wz-GaN:Mg,Ta with 4.17% Mg and 2.08% Ta as percentages of all cation sites, stress-free, one quasi-random Ga45Mg2TaN48 cell by r²SCAN+rVV10 -> mean Bader charge of Ga 1.67 e